DFT results

When ordered HfS$_{1.5}$Se$_{0.5}$ (space group Pm, No. 6) (-2.25% (100) biaxial strain) is calculated with PET-MAD-S 1.6+D3(BJ) (machine-learned potential) (remark: without LO-TO splitting), the top optical phonon is 330 cm-1.
We ran DFT-PBEsol on the calcium titanium platinum germanide CaTiPt$_{2}$Ge (space group I-4m2, No. 119) and found that its volume is 18.6 Å³/atom.
We ran BEEF-vdW on Al6P5As (space group C222) and found that its volume is 21.3 Å³/atom.
We ran DFT-PBEsol on ordered Ta$_{0.2}$Nb$_{0.8}$N (space group P-6m2, No. 187) and found that its bulk modulus is 343 GPa.
We ran SCAN on BeZnS2 (space group P-4m2) and found that its calculated smallest direct gap is 3.627 eV.
When the lead zinc tin telluride Pb$_{2}$ZnSnTe$_{4}$ (space group R-3m, No. 166) (lattice fixed to that of Pb$_{2}$CdSnTe$_{4}$) is calculated with DFT-HSE06 (remark: doubtful), the calculated band gap is 0.23 eV.
We ran DFT-HSE06 on Mg4ZnS5 (space group I-4m2) and found that its calculated smallest direct gap is 4.155 eV.
We ran DFT-r2SCAN on HfTi2Al4 (space group I4/mmm) and found that its resistivity from phonons at 300 K (in the basal plane) is 39.04 μΩ cm, its resistivity from phonons at 300 K (along c) is 20.21 μΩ cm, its electron-phonon coupling constant λ is 0.397 and its electrons' mean free path at 300 K is 4.759 nm.
When ordered AuGaSe$_{0.5}$S$_{1.5}$ (space group Cm, No. 8) is calculated with DFT-PBEsol, the energy of formation is -0.36 eV/atom.
When MnNiO2 (space group Cmmm) is calculated with DFT-HSE06 (remark: doubtful), the volume is 10.1 Å³/atom.
When Hf1 S3 Se3 Sn2 (space group P3m1, No. 156) is calculated with rVV10, the mean electron mass is 0.45 m_e.
We ran MACE-MPA-0 (machine-learned potential) on the potassium rubidium niobium oxide K$_{2}$RbNbO$_{4}$ (space group I-4, No. 82) and found that its elastic constant C44 is 10.55 GPa, its Poisson's ratio (Hill average) is 0.353, its longitudinal speed of sound in a polycrystal is 3.862 km/s, its transverse speed of sound in a polycrystal is 1.843 km/s and its elastic Debye temperature is 215.9 K.
When ordered In$_{0.5}$AlGa$_{0.5}$PBi (space group Amm2, No. 38) is calculated with DFT-HSE06, the density of states within about 0.4 eV of the Fermi level is 0.045 states/eV per atom, the shear modulus (Hill average) is 31.98 GPa, the Young's modulus (Hill average) is 81.06 GPa, the highest zone-centre vibration of the computed cell is 375.0 cm⁻¹, the energy of mixing from InGa3P2Bi2 and InAl3P2Bi2 in the Amm2 structure is 1.195 meV/atom and the Poisson's ratio (Hill average) is 0.267.
When Hg5Se2Te3 (space group R3m) is calculated with PET-OMAD-S+D3(BJ) (machine-learned potential), the volume is 31.1 Å³/atom.
We ran DFT-HSE06 on ordered Cd$_{0.25}$Hg$_{0.25}$Zn$_{0.5}$S (space group Cm, No. 8) (under an applied pressure of 2 GPa) and found that its calculated smallest direct gap is 2.077 eV.
When MgRhCuGa intermetallic (space group Pmmm, No. 47) is calculated with DFT-PBEsol, the bulk modulus is 136 GPa.
We ran DFT-r2SCAN on Br4 Cl2 Cs1 Hf1 Li1 (space group C2, No. 5) and found that its calculated smallest direct gap is 3.990 eV.
When boron nitride (BN) (space group Fmm2, No. 42) (applied [100]–[010] shear of +1.5%) is calculated with rVV10, the lowest optical phonon at the zone centre (negative if imaginary) is 748.9 cm⁻¹.
We ran SCAN on ZrTaNb$_{2}$ intermetallic (space group Fm-3m, No. 225) and found that its density of states within about 0.2 eV of the Fermi level is 1.577 states/eV per atom and its mean Fermi velocity is 4.601 10⁵ m/s.
We ran TASK on sodium cyanide (NaCN) (space group Pnma, No. 62) and found that its calculated smallest direct gap is 7.466 eV.
When C1 N2 Ta6 (space group P312, No. 149) is calculated with DFT-r2SCAN, the phonon-limited resistivity at 300 K is 23.9 μΩ cm.
We ran DFT-r2SCAN on MgCu2Zn3 (space group P6/mmm) and found that its density is 6.528 g/cm³, its mean distance to the nearest neighbour is 2.564 Å, its lattice constant a is 5.003 Å, its lattice constant c is 4.078 Å and its mean distance from the Cu site to its 6 nearest neighbours is 2.499 Å.
We ran DFT-PBEsol on Al1 B3 N4 (space group P-43m, No. 215) (+3% axial strain in the [111] direction) and found that its volume is 7.1 Å³/atom.
When Ge1 N1 Ti2 (space group P6$_{3}$/mmc, No. 194) is calculated with r2SCAN+rVV10, the energy of formation is -1.36 eV/atom.
When Cd2Be2SSe3 (space group Amm2) is calculated with PET-MAD-S 1.6 (machine-learned potential), the energy of formation is -0.82 eV/atom.
We ran DFT-r2SCAN on C2A (Ca$_{2}$Al$_{2}$O$_{5}$) (space group Ima2, No. 46) (remark: without LO-TO splitting) and found that its top optical phonon is 825 cm-1.
When Ca1 Eu1 Ge6 Pd1 Pt1 (space group Amm2, No. 38) is calculated with DFT-PBEsol, the net moment is 0.67 μB/atom.
When ordered Zn$_{0.75}$Hg$_{0.25}$Se$_{0.5}$S$_{0.25}$Te$_{0.25}$ (space group Pm, No. 6) is calculated with r2SCAN+D4, the hole mass (harmonic mean over directions) is 0.233 m_e.
When ordered TiS$_{1.75}$Te$_{0.25}$ (space group R3m, No. 160) is calculated with DFT-r2SCAN (remark: without LO-TO splitting), the top optical phonon is 376 cm-1.
When Al2 Bi1 In1 P2 (space group P3m1, No. 156) is calculated with DFT-PBEsol, the energy of formation is -0.15 eV/atom.
We ran DFT-HSE06 on Ir$_{3}$PtAl$_{4}$ intermetallic (space group Pmmm, No. 47) and found that its volume is 13.6 Å³/atom.
When titanium disulphide (TiS$_{2}$) (space group P4$_{2}$/mnm, No. 136) is calculated with GFN1-xTB (tight binding) (remark: doubtful: it relaxed to a cell whose proportions differ from the given one's by over 8%), the lowest optical phonon at the zone centre (negative if imaginary) is 34.23 cm⁻¹.